Computed values

## amorphous Ga-Zn oxide (Ga:Zn = 1:2), Ga atom (neighbours O at 1.86, 1.87, 1.96 and 2.23 Å; nearest metal Zn at 2.87 Å; 1.9 Å from the defect) with the most spin in its sphere at an O vacancy (charge +1; the missing O was bonded to 2 Ga and 1 Zn; nearest metals Zn at 1.8 Å, Ga at 1.9 Å, Ga at 2.3 Å, Zn at 2.8 Å and Ga at 3.4 Å)
r²SCAN results
remark: a learned potential made the glass; it may ionize in a larger cell; this form is never the stable one in HSE06
s-orbital spin population in the atom's PAW sphere: 0.073 electrons
atomic p spin population (PAW sphere): 0.070 electrons
d spin density integrated over the atom's PAW sphere: 0.015 electrons

## the reaction COH* → OH* + C* on Cu(111)
harmonic transition-state theory on optB88-vdW//rev-vdW-DF2 results
remark: the same calculation in rev-vdW-DF2 missed its lab check on barriers
base-10 logarithm of the forward reaction rate constant in s⁻¹ at 200 °C: -8.9
base-10 logarithm of the forward reaction rate constant in s⁻¹ at 300 °C: -5.0
base-10 logarithm of the forward reaction rate constant in s⁻¹ at 400 °C: -2.3

## Ta(HBr)NBr$_{2}$ on N-terminated ε-TaN(10$\bar{1}$1)
rev-vdW-DF2 results
remark: some starts fell apart, so it may be short-lived
net charge of the adsorbed species by Bader analysis: -0.76 e
adsorption-induced work function change at a coverage of one adsorbate per 1.12 nm²: -0.88 eV
highest harmonic vibrational frequency of the adsorbate: 2151 cm-1

## splitting of gaseous SF⁻ into a neutral sulfur atom and a singly charged fluorine anion
ωB97M-V//ωB97X-D3(BJ) results
remark: not checked against measurements
0 K dissociation energy: 2.65 eV